Simulation summary

Crystal	Case	Theory	Remark	kB T² d ln k_des/dT for molecular desorption at 250 °C [eV]	lg(A/s⁻¹) for desorption of the undissociated molecule, T = 250 °C	Common logarithm of k_des in s⁻¹ for the molecularly adsorbed species leaving intact at 150 °C	Common logarithm of k_des in s⁻¹ for the molecularly adsorbed species leaving intact at 250 °C	Common logarithm of k_des in s⁻¹ for the molecularly adsorbed species leaving intact at 350 °C	Common logarithm of k_des in s⁻¹ for the molecularly adsorbed species leaving intact at 450 °C
Ru(0001), with a full layer of H in fcc hollows	MoOCl4 adsorbed, 1.01 nm² cell	transition-state theory on r2SCAN+rVV10	not checked against measurements; another reaction may be faster; crowded by its periodic images; the adsorbed molecule is an ion	0.91	16.3	5.5	7.6	8.9	9.9